Within RPBE, Hf2Cd in I4/mmm, no. 139 is found to have a DOS near EF (about ±0.2 eV) of 0.654 states/eV per atom and a mean carrier speed at the Fermi energy of 3.296 10⁵ m/s.